| formula | space group | system | theory | remark | ΔE$_{f}$ [eV per atom] | measured |
|---|---|---|---|---|---|---|
| Nb$_{5}$C$_{2}$N$_{3}$ | C2/m, monoclinic | - | r²SCAN | - | -1.01 | - |
| Pb$_{2}$Si$_{4}$CGe$_{5}$ | P3m1, trigonal | - | revPBE | doubtful: it includes the strain energy of another functional's geometry | 0.43 | - |
| Al$_{2}$SeS | - | 2D sheet | r2SCAN+D3(BJ) | - | -0.88 | - |
| Pb$_{3}$SnTi$_{2}$O$_{9}$ | P4/mmm, tetragonal | - | optB88-vdW | doubtful: it includes the strain energy of another functional's geometry | -2.26 | - |
| modified-fluorite ruthenium dioxide | - | - | PBEsol | - | -1.07 | RuO2 (tetragonal, P42/mnm): formation enthalpy = -1.054 eV/atom (298 K) |
| iron(III) niobate | Cmmm, orthorhombic | - | r²SCAN | doubtful: it includes the strain energy of another functional's geometry | -2.35 | - |
| HfZrTi$_{2}$Se$_{8}$ | Pmm2, orthorhombic | - | r²SCAN | doubtful: it includes the strain energy of another functional's geometry | -0.98 | - |
| WMo$_{3}$N$_{4}$ | Cmce, orthorhombic | - | PET-MAD-S 1.6 (machine-learned potential) | doubtful: the cells may differ in a second way, such as a distortion that only some of them made, so their differences needn't come from the stated change | -0.46 | - |